Computed values

hybrid DFT (HSE06) run on C in Fd3̄m, Zn in an interstitial position, charge state q = 0 (remark: from a small supercell, whose images affect the defect strongly) finished: on-site spring constant k_min of zinc in the most compliant direction = 32.8 eV/Å², middle eigenvalue of the on-site force-constant matrix of Zn = 34.7 eV/Å², Zn self-force constant along the stiffest principal axis = 55.7 eV/Å²